Computed values

## cristobalite-like GeSe2 (I-42d), Ca_Ge
DD-RSH-CAM results
d_min(Ca–Se), q = 0: 2.75 Å
displacement of Ca from the lattice site in charge state 0: 1.94 Å
d_min(Ca–Se), q = -2: 2.77 Å
displacement of Ca from the lattice site in charge state -2: 0.03 Å